Task: estimate the HSE06 result for SrCuCrF7 (strontium copper chromium fluoride) (space group C2/c, No. 15).
Answer: net moment 0.00 μB per atom

Q: What does r2SCAN give for W3GeSi5 (space group I4mm, No. 107)?
A: The net moment is 0.00 μB per atom.